Simulation summary

Within PBE0-D3(BJ), the gas-phase reaction SiCl4(PH3) → SiCl4 + PH3 (remark: a ligand is only loosely held) is found to have a Si-L bond length in the reactant (L = leaving ligand, bound through P) of 4.159 Å, a total Wiberg-Mayer bond index to the leaving ligand of 0.00, a net Bader charge on the leaving group in the reactant of 0.01 e and a ΔE_elec for dissociation into unrelaxed fragments of 9 kJ/mol.